DFT results

Pb₄STe₂Se in I4/mmm
functional: PBEsol
remark: doubtful: the cell and its end members may not have kept one structure
mixing energy relative to Pb₄STe₃ and Pb₄SSe₃ in the P4/mmm structure: 10.46 meV/atom

Pb₈S₂TeSe₅ in I4/mmm
functional: HSE06
mixing energy relative to Pb₄STe₃ and Pb₄SSe₃ in the P4/mmm structure: 8.004 meV/atom

Pb₄STeSe₂ in P4/mmm
functional: LDA
remark: doubtful: it includes the strain energy of another functional's geometry
mixing energy relative to Pb₄STe₃ and Pb₄SSe₃ in the P4/mmm structure: 11.7 meV/atom